Calculated properties

r2SCAN+rVV10//rev-vdW-DF2 predicts that the reaction Zr(N(CH3)2)3Cp(g) + Si2H6(g) → ZrSi2(s) + 3 CH3NCH2(g) + 5/2 C2H4(g) + 2 H2(g) (remark: this method missed its lab check, putting depositions too far uphill) has a reaction energy from total electronic energies of 4.04 eV, a free energy of reaction, ΔG_r, at 200 °C and a partial pressure of 1 bar for each gas of 0.05 eV, a free energy of reaction, ΔG_r, at 300 °C and a partial pressure of 1 bar for each gas of -0.72 eV and a free energy of reaction, ΔG_r, at 400 °C and a partial pressure of 1 bar for each gas of -1.49 eV. rev-vdW-DF2 gives the reaction Ir(acac)3(g) + 9 O3(g) → Ir(s) + 15 CO(g) + 21/2 H2(g) + 9 O2(g) (acac: acetylacetonate) (remark: this method missed its lab check, putting depositions too far uphill) a reaction energy from total electronic energies of -9.65 eV, a free energy of reaction, ΔG_r, at 200 °C and a partial pressure of 1 bar for each gas of -29.58 eV, a free energy of reaction, ΔG_r, at 300 °C and a partial pressure of 1 bar for each gas of -33.13 eV and a free energy of reaction, ΔG_r, at 400 °C and a partial pressure of 1 bar for each gas of -36.67 eV. r2SCAN+rVV10//rev-vdW-DF2 predicts that Ti(CH₃)Cl₃(g) + 2 SiH₄(g) = TiSi₂(s) + 2 H₂(g) + CH₄(g) + 3 HCl(g) (remark: this method missed its lab check, putting depositions too far uphill) has a reaction energy from total electronic energies of 1.12 eV, a free energy of reaction, ΔG_r, at 200 °C and a partial pressure of 1 bar for each gas of -0.36 eV, a free energy of reaction, ΔG_r, at 300 °C and a partial pressure of 1 bar for each gas of -0.66 eV and a free energy of reaction, ΔG_r, at 400 °C and a partial pressure of 1 bar for each gas of -0.97 eV. RPBE//rev-vdW-DF2 gives the reaction 5 TiCpCl3(g) + 31/2 Si2H6(g) → Ti5Si3(s) + 5 cyclo[CH(SiH3)CHCHCHCH](g) + 15/2 SiCl2(g) + 8 H2(g) + 31/2 SiH4(g) (remark: this method missed its lab check, putting depositions too far uphill) a reaction energy from total electronic energies of 14.38 eV, a free energy of reaction, ΔG_r, at 200 °C and a partial pressure of 1 bar for each gas of 4.56 eV, a free energy of reaction, ΔG_r, at 300 °C and a partial pressure of 1 bar for each gas of 2.74 eV and a free energy of reaction, ΔG_r, at 400 °C and a partial pressure of 1 bar for each gas of 0.96 eV. r2SCAN+rVV10//rev-vdW-DF2 gives the reaction TaH3Cp2(g) + 2 SiCl4(g) + 25/6 H2(g) → TaSi2(s) + 10/3 CH3CCH(g) + 8 HCl(g) (remark: this method missed its lab check, putting depositions too far uphill) a reaction energy from total electronic energies of 10.40 eV, a free energy of reaction, ΔG_r, at 200 °C and a partial pressure of 1 bar for each gas of 6.69 eV, a free energy of reaction, ΔG_r, at 300 °C and a partial pressure of 1 bar for each gas of 5.91 eV and a free energy of reaction, ΔG_r, at 400 °C and a partial pressure of 1 bar for each gas of 5.14 eV. rev-vdW-DF2 predicts that the reaction Ni(iPr-dad)2(g) + 1/2 [Al(N(CH3)2)3]2(g) → NiAl(s) + 2 iPr-dad(g) + 3/2 HN(CH3)2(g) + 3/2 CH3NCH2(g) (iPr-dad: 1,4-diisopropyl-1,4-diazabutadiene) (remark: this method missed its lab check, putting depositions too far uphill) has a reaction energy from total electronic energies of 2.99 eV, a free energy of reaction, ΔG_r, at 200 °C and a partial pressure of 1 bar for each gas of -0.38 eV, a free energy of reaction, ΔG_r, at 300 °C and a partial pressure of 1 bar for each gas of -1.03 eV and a free energy of reaction, ΔG_r, at 400 °C and a partial pressure of 1 bar for each gas of -1.67 eV. rev-vdW-DF2 predicts that the reaction TaBr₅(g) + 5/3 (CH₃)₃CNH₂(g) → TaN(s) + 5/3 CH₃C(CH₂)CH₃(g) + 1/3 N₂(g) + 5 HBr(g) (remark: this method missed its lab check, putting depositions too far uphill) has a reaction energy from total electronic energies of 3.85 eV, a free energy of reaction, ΔG_r, at 200 °C and a partial pressure of 1 bar for each gas of 0.27 eV, a free energy of reaction, ΔG_r, at 300 °C and a partial pressure of 1 bar for each gas of -0.33 eV and a free energy of reaction, ΔG_r, at 400 °C and a partial pressure of 1 bar for each gas of -0.92 eV. optB88-vdW//rev-vdW-DF2 predicts that the reaction 9 Cu(dmap)2(g) + 18 [Al(CH3)2Cl]2(g) → Cu9Al4(s) + 18 Al(dmap)Cl2(g) + 14 Al(CH3)3(g) + 30 CH3(g) (dmap: 1-dimethylamino-2-propoxide) (remark: this method missed its lab check, putting depositions too far uphill) has a reaction energy from total electronic energies of 31.43 eV, a free energy of reaction, ΔG_r, at 200 °C and a partial pressure of 1 bar for each gas of 3.32 eV, a free energy of reaction, ΔG_r, at 300 °C and a partial pressure of 1 bar for each gas of -1.85 eV and a free energy of reaction, ΔG_r, at 400 °C and a partial pressure of 1 bar for each gas of -6.94 eV. r2SCAN+rVV10//rev-vdW-DF2 gives the reaction Co(tmeda)Cl2(g) + 4/7 N2O(g) → Co(s) + 6/7 tmeda(g) + 2/7 HCN(g) + 4/7 CO(g) + 4/7 N2(g) + 2 HCl(g) (tmeda: tetramethylethylenediamine) (remark: this method missed its lab check, putting depositions too far uphill) a reaction energy from total electronic energies of 1.68 eV, a free energy of reaction, ΔG_r, at 200 °C and a partial pressure of 1 bar for each gas of -0.57 eV, a free energy of reaction, ΔG_r, at 300 °C and a partial pressure of 1 bar for each gas of -0.96 eV and a free energy of reaction, ΔG_r, at 400 °C and a partial pressure of 1 bar for each gas of -1.35 eV. rev-vdW-DF2 predicts that the reaction Rh(CH2CHCH2)3(g) + AlH(CH3)2(g) → RhAl(s) + 11/3 CH3CHCH2(g) (remark: this method missed its lab check, putting depositions too far uphill) has a reaction energy from total electronic energies of -3.98 eV, a free energy of reaction, ΔG_r, at 200 °C and a partial pressure of 1 bar for each gas of -5.10 eV, a free energy of reaction, ΔG_r, at 300 °C and a partial pressure of 1 bar for each gas of -5.35 eV and a free energy of reaction, ΔG_r, at 400 °C and a partial pressure of 1 bar for each gas of -5.60 eV. rev-vdW-DF2 predicts that the reaction Co(iPr-amd)2(g) + 2 SiH3N(CH3)2(g) → CoSi2(s) + 4 CH2CNCCH(g) + 2 CH3NCH2(g) + 15 H2(g) (iPr-amd: N,N'-diisopropylacetamidinate) (remark: this method missed its lab check, putting depositions too far uphill) has a reaction energy from total electronic energies of 23.40 eV, a free energy of reaction, ΔG_r, at 200 °C and a partial pressure of 1 bar for each gas of 7.87 eV, a free energy of reaction, ΔG_r, at 300 °C and a partial pressure of 1 bar for each gas of 5.33 eV and a free energy of reaction, ΔG_r, at 400 °C and a partial pressure of 1 bar for each gas of 2.75 eV. RPBE//rev-vdW-DF2 gives the reaction Sc(Me-amd)Cp2(g) + 2 SiHCl3(g) → ScSi(s) + SiCl4(g) + 5/2 CpH(g) + 1/4 C2H2(g) + HCN(g) + 5/4 H2(g) + 1/2 N2(g) + 2 HCl(g) (Me-amd: N,N'-dimethylacetamidinate) (remark: this method missed its lab check, putting depositions too far uphill) a reaction energy from total electronic energies of 6.22 eV, a free energy of reaction, ΔG_r, at 200 °C and a partial pressure of 1 bar for each gas of 2.05 eV, a free energy of reaction, ΔG_r, at 300 °C and a partial pressure of 1 bar for each gas of 1.31 eV and a free energy of reaction, ΔG_r, at 400 °C and a partial pressure of 1 bar for each gas of 0.56 eV. rev-vdW-DF2 gives the reaction Ni(acac)2(g) + 3/2 HCHO(g) → Ni(s) + 3 C2H2(g) + 11/2 CO(g) + 11/2 H2(g) (acac: acetylacetonate) (remark: this method missed its lab check, putting depositions too far uphill) a reaction energy from total electronic energies of 13.99 eV, a free energy of reaction, ΔG_r, at 200 °C and a partial pressure of 1 bar for each gas of 4.37 eV, a free energy of reaction, ΔG_r, at 300 °C and a partial pressure of 1 bar for each gas of 2.71 eV and a free energy of reaction, ΔG_r, at 400 °C and a partial pressure of 1 bar for each gas of 1.05 eV. rev-vdW-DF2 predicts that the reaction Rh(MeCp)(chd)(g) + 3 N2H4(g) → Rh(s) + C6H6(g) + 6 HCN(g) + 15/2 H2(g) (chd: 1,3-cyclohexadiene) (remark: this method missed its lab check, putting depositions too far uphill) has a reaction energy from total electronic energies of 6.86 eV, a free energy of reaction, ΔG_r, at 200 °C and a partial pressure of 1 bar for each gas of -2.20 eV, a free energy of reaction, ΔG_r, at 300 °C and a partial pressure of 1 bar for each gas of -3.66 eV and a free energy of reaction, ΔG_r, at 400 °C and a partial pressure of 1 bar for each gas of -5.15 eV. optB88-vdW//rev-vdW-DF2 predicts that the reaction HfCp2Cl2(g) + 0.541 Si3H8(g) → HfSi(s) + 1.607 CpH(g) + 0.623 SiCl2(g) + 0.9836 C2H4(g) + 0.7541 HCl(g) (remark: this method missed its lab check, putting depositions too far uphill) has a reaction energy from total electronic energies of 3.47 eV, a free energy of reaction, ΔG_r, at 200 °C and a partial pressure of 1 bar for each gas of 1.82 eV, a free energy of reaction, ΔG_r, at 300 °C and a partial pressure of 1 bar for each gas of 1.47 eV and a free energy of reaction, ΔG_r, at 400 °C and a partial pressure of 1 bar for each gas of 1.12 eV. r2SCAN+rVV10//rev-vdW-DF2 predicts that the reaction Ru(acac)3(g) + Al(CH3)3(g) → RuAl(s) + Hacac(g) + 2 CH3CCC(CH3)O(g) + 3/2 HCHO(g) + 3/2 CH4(g) + 1/2 H2O(g) (Hacac: acetylacetone (enol), acac: acetylacetonate) (remark: this method missed its lab check, putting depositions too far uphill) has a reaction energy from total electronic energies of 4.05 eV, a free energy of reaction, ΔG_r, at 200 °C and a partial pressure of 1 bar for each gas of 0.23 eV, a free energy of reaction, ΔG_r, at 300 °C and a partial pressure of 1 bar for each gas of -0.50 eV and a free energy of reaction, ΔG_r, at 400 °C and a partial pressure of 1 bar for each gas of -1.22 eV. rev-vdW-DF2 gives the reaction HfI4(g) + 2 SiH2I2(g) → HfSi2(s) + 2 H2(g) + 8 I(g) (remark: this method missed its lab check, putting depositions too far uphill) a reaction energy from total electronic energies of 14.52 eV, a free energy of reaction, ΔG_r, at 200 °C and a partial pressure of 1 bar for each gas of 11.27 eV, a free energy of reaction, ΔG_r, at 300 °C and a partial pressure of 1 bar for each gas of 10.60 eV and a free energy of reaction, ΔG_r, at 400 °C and a partial pressure of 1 bar for each gas of 9.93 eV. optB88-vdW//rev-vdW-DF2 predicts that the reaction 3 MoO2Br2(g) + (CH3)3CNH2(g) → MoN(s) + 2 MoOBr3(g) + 4 CO(g) + 11/2 H2(g) (remark: this method missed its lab check, putting depositions too far uphill) has a reaction energy from total electronic energies of 8.41 eV, a free energy of reaction, ΔG_r, at 200 °C and a partial pressure of 1 bar for each gas of 2.11 eV, a free energy of reaction, ΔG_r, at 300 °C and a partial pressure of 1 bar for each gas of 1.07 eV and a free energy of reaction, ΔG_r, at 400 °C and a partial pressure of 1 bar for each gas of 0.02 eV. r2SCAN+rVV10//rev-vdW-DF2 gives the reaction W((CH3)3CN)2(N(CH3)2)2(g) + 9 H2(g) → W(s) + 2 N2(g) + 12 CH4(g) (remark: this method missed its lab check, putting depositions too far uphill) a reaction energy from total electronic energies of -7.63 eV, a free energy of reaction, ΔG_r, at 200 °C and a partial pressure of 1 bar for each gas of -10.18 eV, a free energy of reaction, ΔG_r, at 300 °C and a partial pressure of 1 bar for each gas of -10.86 eV and a free energy of reaction, ΔG_r, at 400 °C and a partial pressure of 1 bar for each gas of -11.50 eV. RPBE//rev-vdW-DF2 predicts that the reaction MoO2(acac)2(g) + 11/3 O3(g) → Mo(s) + 10 CO(g) + 7 H2O(g) (acac: acetylacetonate) (remark: this method missed its lab check, putting depositions too far uphill) has a reaction energy from total electronic energies of -16.47 eV, a free energy of reaction, ΔG_r, at 200 °C and a partial pressure of 1 bar for each gas of -26.25 eV, a free energy of reaction, ΔG_r, at 300 °C and a partial pressure of 1 bar for each gas of -28.15 eV and a free energy of reaction, ΔG_r, at 400 °C and a partial pressure of 1 bar for each gas of -30.04 eV. rev-vdW-DF2 gives the reaction 103/5 CuAl(s) + Cu(hfac)(vtms)(g) → 12/5 Cu9Al4(s) + 2/3 Al2O3(s) + 23/12 Al4C3(s) + 2 AlF3(s) + SiC(s) + 13/4 CH4(g) (hfac: hexafluoroacetylacetonate, vtms: vinyltrimethylsilane, SiC5H12) (remark: this method missed its lab check, putting depositions too far uphill) a reaction energy from total electronic energies of -25.85 eV, a free energy of reaction, ΔG_r, at 200 °C and a partial pressure of 1 bar for each gas of -26.43 eV, a free energy of reaction, ΔG_r, at 300 °C and a partial pressure of 1 bar for each gas of -26.47 eV and a free energy of reaction, ΔG_r, at 400 °C and a partial pressure of 1 bar for each gas of -26.54 eV. RPBE//rev-vdW-DF2 predicts that the reaction Cu(P(CH3)3)Cp(g) + 25/2 O3(g) → Cu(s) + P(CH3)3(g) + 5 CO2(g) + 25/2 O2(g) + 5/2 H2O(g) (remark: this method missed its lab check, putting depositions too far uphill) has a reaction energy from total electronic energies of -44.79 eV, a free energy of reaction, ΔG_r, at 200 °C and a partial pressure of 1 bar for each gas of -49.62 eV, a free energy of reaction, ΔG_r, at 300 °C and a partial pressure of 1 bar for each gas of -50.68 eV and a free energy of reaction, ΔG_r, at 400 °C and a partial pressure of 1 bar for each gas of -51.70 eV. RPBE//rev-vdW-DF2 gives the platinum film growth reaction PtF₆(g) + 3 HCHO(g) → Pt(s) + 3 CO(g) + 6 HF(g) (remark: this method missed its lab check, putting depositions too far uphill) a reaction energy from total electronic energies of -7.53 eV, a free energy of reaction, ΔG_r, at 200 °C and a partial pressure of 1 bar for each gas of -10.95 eV, a free energy of reaction, ΔG_r, at 300 °C and a partial pressure of 1 bar for each gas of -11.64 eV and a free energy of reaction, ΔG_r, at 400 °C and a partial pressure of 1 bar for each gas of -12.33 eV. r2SCAN+rVV10//rev-vdW-DF2 gives the reaction 2 NiCp2(g) + 3 Al(C2H5)3(g) → Ni2Al3(s) + 4 CpH(g) + 9 C2H4(g) + 5/2 H2(g) (remark: this method missed its lab check, putting depositions too far uphill) a reaction energy from total electronic energies of 4.68 eV, a free energy of reaction, ΔG_r, at 200 °C and a partial pressure of 1 bar for each gas of -2.83 eV, a free energy of reaction, ΔG_r, at 300 °C and a partial pressure of 1 bar for each gas of -4.19 eV and a free energy of reaction, ΔG_r, at 400 °C and a partial pressure of 1 bar for each gas of -5.52 eV.